Computed values

According to DFT (PBE), hexagonal Fe9Mn3Zr2As7 [P-6] has a highest spin magnetic moment among all atomic sites of 2.130 Bohr magnetons. Measurements on unstrained Fe2O3 (hematite, R-3c) find an ordered moment of 4.9 μB (for Fe, bulk). At the rSCAN level, alpha-ferric oxide [R-3c] (+4.5% biaxial strain in the (0001) plane, other dimensions held) (remark: doubtful: the run may have ended in a false, metastable or unconverged electronic or spin state) shows a highest spin magnetic moment among all atomic sites of 4.031 Bohr magnetons. According to HSEsol, Pb2HfRuO6 [C2/m] has a highest spin magnetic moment among all atomic sites of 1.192 Bohr magnetons. According to PBE+U, GdMo4Si2 [P42/mnm] has a highest spin magnetic moment among all atomic sites of 6.910 Bohr magnetons.